1. beryllium diphosphide (BeP₂) (P4₁2₁2, tetragonal), holes: r2SCAN + SOC Seebeck coefficient S at T = 900 K and doping concentration 1e+18 cm⁻³ 705 μV/K, Seebeck coefficient S at T = 900 K and doping concentration 1e+19 cm⁻³ 508 μV/K, Seebeck coefficient S at T = 900 K and doping concentration 1e+20 cm⁻³ 314 μV/K, Seebeck coefficient S at T = 900 K and doping concentration 1e+21 cm⁻³ 149 μV/K
2. chalcopyrite copper aluminum diselenide, electrons: r2SCAN + SOC Seebeck coefficient S at T = 900 K and doping concentration 1e+18 cm⁻³ -406 μV/K, Seebeck coefficient S at T = 900 K and doping concentration 1e+19 cm⁻³ -218 μV/K, Seebeck coefficient S at T = 900 K and doping concentration 1e+20 cm⁻³ -92 μV/K